Simulation summary

According to LAK on r2SCAN geometries, the 99 O atoms in In-Ga-Zn oxide (amorphous, 2:1:1 metal atomic ratio) (defect-free, quenched sample 5) (remark: such values missed their lab check; a learned potential made the glass) has a ¹⁷O C_Q magnitude averaged over all sites of 3.53 MHz, a mean absolute value of C_Q (e²qQ/h) for ¹⁷O at the 56 sites bound to 3 metal centres of 4.43 MHz and a mean absolute value of C_Q (e²qQ/h) for ¹⁷O at the 42 sites bound to 4 metal centres of 2.28 MHz. According to LAK on r2SCAN geometries, the 108 O atoms in amorphous Ga2O3 (defect-free, quenched sample 1) (remark: such values missed their lab check; a learned potential made the glass) has a ¹⁷O C_Q magnitude averaged over all sites of 4.79 MHz, a mean absolute value of C_Q (e²qQ/h) for ¹⁷O at the 98 sites bound to 3 metal centres of 4.92 MHz and a mean absolute value of C_Q (e²qQ/h) for ¹⁷O at the 9 sites bound to 4 metal centres of 3.09 MHz. At the r2SCAN meta-GGA level, the 108 O atoms in amorphous In-Ga oxide (In:Ga = 1:2) (defect-free, quenched sample 2) (remark: such values missed their lab check; a learned potential made the glass) shows a ¹⁷O C_Q magnitude averaged over all sites of 4.48 MHz, a mean absolute value of C_Q (e²qQ/h) for ¹⁷O at the 82 sites bound to 3 metal centres of 5.09 MHz and a mean absolute value of C_Q (e²qQ/h) for ¹⁷O at the 24 sites bound to 4 metal centres of 2.33 MHz. At the LAK on r2SCAN geometries level, the 98 O atoms in In-Ga-Zn oxide (amorphous, 2:2:1 metal atomic ratio) (defect-free, quenched sample 7) (remark: such values missed their lab check; a learned potential made the glass) shows a ¹⁷O C_Q magnitude averaged over all sites of 3.57 MHz, a mean absolute value of C_Q (e²qQ/h) for ¹⁷O at the 55 sites bound to 3 metal centres of 4.44 MHz and a mean absolute value of C_Q (e²qQ/h) for ¹⁷O at the 43 sites bound to 4 metal centres of 2.46 MHz. According to r2SCAN meta-GGA, the 96 O atoms in In-Ga-Zn oxide (amorphous, 4:2:3 metal atomic ratio) (defect-free, quenched sample 1) (remark: such values missed their lab check; a learned potential made the glass) has a ¹⁷O C_Q magnitude averaged over all sites of 3.32 MHz, a mean absolute value of C_Q (e²qQ/h) for ¹⁷O at the 37 sites bound to 3 metal centres of 4.66 MHz and a mean absolute value of C_Q (e²qQ/h) for ¹⁷O at the 59 sites bound to 4 metal centres of 2.48 MHz. At the r2SCAN with semicore states level, the 96 O atoms in InGaZnO₄ in a low-density amorphous state at 5.24 g/cm³ (defect-free, quenched sample 6) (remark: such values missed their lab check; a learned potential made the glass) shows a ¹⁷O C_Q magnitude averaged over all sites of 3.96 MHz, a mean absolute value of C_Q (e²qQ/h) for ¹⁷O at the 61 sites bound to 3 metal centres of 4.72 MHz and a mean absolute value of C_Q (e²qQ/h) for ¹⁷O at the 35 sites bound to 4 metal centres of 2.65 MHz. According to r2SCAN with semicore states, the 90 O atoms in In-Ga-Zn oxide (amorphous, 1:1:2 metal atomic ratio) (defect-free, quenched sample 3) (remark: such values missed their lab check; a learned potential made the glass) has a ¹⁷O C_Q magnitude averaged over all sites of 3.29 MHz, a mean absolute value of C_Q (e²qQ/h) for ¹⁷O at the 35 sites bound to 3 metal centres of 4.46 MHz and a mean absolute value of C_Q (e²qQ/h) for ¹⁷O at the 55 sites bound to 4 metal centres of 2.54 MHz. At the r2SCAN meta-GGA level, the 102 O atoms in amorphous In-Ga-Zn oxide (In:Ga:Zn = 1:4:1) (defect-free, quenched sample 1) (remark: such values missed their lab check; a learned potential made the glass) shows a ¹⁷O C_Q magnitude averaged over all sites of 4.52 MHz, a mean absolute value of C_Q (e²qQ/h) for ¹⁷O at the 79 sites bound to 3 metal centres of 5.02 MHz and a mean absolute value of C_Q (e²qQ/h) for ¹⁷O at the 23 sites bound to 4 metal centres of 2.79 MHz. At the r2SCAN meta-GGA level, the 108 O atoms in amorphous In-Ga-O with In:Ga = 3:1 (defect-free, quenched sample 3) (remark: such values missed their lab check; a learned potential made the glass) shows a ¹⁷O C_Q magnitude averaged over all sites of 3.51 MHz, a mean absolute value of C_Q (e²qQ/h) for ¹⁷O at the 52 sites bound to 3 metal centres of 4.62 MHz and a mean absolute value of C_Q (e²qQ/h) for ¹⁷O at the 56 sites bound to 4 metal centres of 2.48 MHz. At the r2SCAN with semicore states level, the 96 O atoms in In-Ga-Zn oxide (amorphous, 3:1:2 metal atomic ratio) (defect-free, quenched sample 6) (remark: such values missed their lab check; a learned potential made the glass) shows a ¹⁷O C_Q magnitude averaged over all sites of 2.95 MHz, a mean absolute value of C_Q (e²qQ/h) for ¹⁷O at the 27 sites bound to 3 metal centres of 4.39 MHz and a mean absolute value of C_Q (e²qQ/h) for ¹⁷O at the 67 sites bound to 4 metal centres of 2.39 MHz. At the r2SCAN with semicore states level, the 102 O atoms in amorphous Ga-Zn-O with Ga:Zn = 5:1 (defect-free, quenched sample 2) (remark: such values missed their lab check; a learned potential made the glass) shows a ¹⁷O C_Q magnitude averaged over all sites of 4.91 MHz, a mean absolute value of C_Q (e²qQ/h) for ¹⁷O at the 3 sites bound to 2 metal centres of 5.16 MHz, a mean absolute value of C_Q (e²qQ/h) for ¹⁷O at the 89 sites bound to 3 metal centres of 5.12 MHz and a mean absolute value of C_Q (e²qQ/h) for ¹⁷O at the 10 sites bound to 4 metal centres of 2.96 MHz. At the LAK on r2SCAN geometries level, the 84 O atoms in In-Ga-Zn oxide (amorphous, 1:3:6 metal atomic ratio) (defect-free, quenched sample 4) (remark: such values missed their lab check; a learned potential made the glass) shows a ¹⁷O C_Q magnitude averaged over all sites of 3.28 MHz, a mean absolute value of C_Q (e²qQ/h) for ¹⁷O at the 32 sites bound to 3 metal centres of 4.54 MHz and a mean absolute value of C_Q (e²qQ/h) for ¹⁷O at the 52 sites bound to 4 metal centres of 2.51 MHz.